According to r2SCAN, IrRh₂ in #141 has a width of the hyperbolic range of photon energy of 0.00 eV, a chroma C* of 3, a lightness L* of 92, a redness a* of -1, a yellowness b* of 2 and a least plasma energy over polarisations of 8.14 eV.

According to r2SCAN+rVV10, LuTiN2 in P4/nmm has a width of the hyperbolic range of photon energy of 0.25 eV, a chroma C* of 8, a lightness L* of 57, a redness a* of 8, a yellowness b* of 1 and a least plasma energy over polarisations of 1.66 eV.

According to r2SCAN, CaNb4O8 in Cm has a width of the hyperbolic range of photon energy of 0.00 eV, a chroma C* of 4, a lightness L* of 55, a redness a* of -2, a yellowness b* of -3 and a least plasma energy over polarisations of 1.14 eV.

At the r2SCAN level, VMg₂CO₂ in #139 shows a width of the hyperbolic range of photon energy of 0.46 eV, a chroma C* of 2, a lightness L* of 57, a redness a* of 0.00, a yellowness b* of 2 and a least plasma energy over polarisations of 0.01 eV.

According to r2SCAN+rVV10, ordered InSb₀.₁₂₅As₀.₈₇₅ in #216 has a width of the hyperbolic range of photon energy of 0.00 eV, a chroma C* of 5, a lightness L* of 70, a redness a* of -1, a yellowness b* of 5 and a share of sunlight that a flat surface absorbs of 64 %.

At the r2SCAN level, Ni₂LaSi₂ in #139 shows a width of the hyperbolic range of photon energy of 0.00 eV, a chroma C* of 2, a lightness L* of 70, a redness a* of 1, a yellowness b* of 1 and a least plasma energy over polarisations of 4.37 eV.

At the r2SCAN level, Np2Fe3Co in P63/mmc shows a width of the hyperbolic range of photon energy of 0.00 eV, a chroma C* of 2, a lightness L* of 81, a redness a* of 1, a yellowness b* of 1 and a least plasma energy over polarisations of 2.68 eV.

According to r2SCAN+rVV10, K2In2BiSb in P4/nmm has a width of the hyperbolic range of photon energy of 0.61 eV, a chroma C* of 7, a lightness L* of 73, a redness a* of -4, a yellowness b* of 6 and a least plasma energy over polarisations of 0.66 eV.

At the r2SCAN level, Ti₅N₆ in #12 shows a width of the hyperbolic range of photon energy of 0.00 eV, a chroma C* of 4, a lightness L* of 61, a redness a* of -2, a yellowness b* of -3 and a least plasma energy over polarisations of 3.89 eV.

According to r2SCAN, PbBiTe2 in R-3m has a width of the hyperbolic range of photon energy of 0.23 eV, a chroma C* of 2, a lightness L* of 90, a redness a* of -1, a yellowness b* of -1 and a least plasma energy over polarisations of 5.24 eV.

According to r2SCAN, Al₃Ca in #166 has a width of the hyperbolic range of photon energy of 0.00 eV, a chroma C* of 1, a lightness L* of 85, a redness a* of 1, a yellowness b* of 1 and a least plasma energy over polarisations of 4.25 eV.

At the r2SCAN level, Pr2CdSn4 in Pnma shows a width of the hyperbolic range of photon energy of 0.00 eV, a chroma C* of 1, a lightness L* of 81, a redness a* of 0.00, a yellowness b* of 1 and a least plasma energy over polarisations of 2.26 eV.

At the r2SCAN level, Ga₁₄Zn₃Ta₂Ge in #166 shows a width of the hyperbolic range of photon energy of 0.00 eV, a chroma C* of 2, a lightness L* of 88, a redness a* of 1, a yellowness b* of -1 and a least plasma energy over polarisations of 3.82 eV.

At the r2SCAN level, Zr₇B₂N₆ in #164 shows a width of the hyperbolic range of photon energy of 0.00 eV, a chroma C* of 26, a lightness L* of 84, a redness a* of 5, a yellowness b* of 26 and a least plasma energy over polarisations of 4.91 eV.

According to r2SCAN, Al₂Li₃Ge₃ in #193 has a width of the hyperbolic range of photon energy of 0.00 eV, a chroma C* of 2, a lightness L* of 83, a redness a* of -1, a yellowness b* of -2 and a least plasma energy over polarisations of 3.31 eV.

According to r2SCAN, Sc₄Y₃CaTe₈ in #166 has a width of the hyperbolic range of photon energy of 0.00 eV, a chroma C* of 37, a lightness L* of 42, a redness a* of 33, a yellowness b* of -16 and a least plasma energy over polarisations of 4.03 eV.